formula	symmetry	case	method	D(E) averaged from about 0.2 eV below to about 0.2 eV above E_F [states/eV per atom]
In₅Pd	P4/mmm, No. 123	-1.5% axial strain in the [110] direction	HSE06	0.343
Ag₃Al₂Co₂	C2/m, No. 12	(001) plane strained biaxially by -2.4%, remaining dimensions unchanged	WC	0.643
Pt₆YZr	P4/mmm, No. 123	-	r²SCAN	0.433
Al₂Cr₆O	P3̄m1, No. 164	-	PBEsol+SOC	0.915